Crystal; Space group; Method; Average DOS within approximately ±0.4 eV of the Fermi level [states/eV per atom]
Ti3TaCo4Si4; Pmm2; HISS; 0.411